fluorinated monoclinic HfO2(-111), with 18.3 F per nm², F atom (in a molecule with no bond to the surface; bonded to Cl; F-Cl 1.60 Å) of intact adsorbed ClF3, coverage 0.76 per nm²
functional: r2SCAN on r2SCAN+rVV10 geometries
remark: the surface is metastable, as it has a lower form; partly dissociated, with a bond stretched by over 18%; a bond of the surface opens; less sure, as electrons probably drifted into a level that the hole pulls down
Bader charge on core-ionised F, counting the hole's positive charge: 0.16 e
ΔN_Bader of the adsorbate (core-hole state minus ground state, overestimates charge transfer): 0.39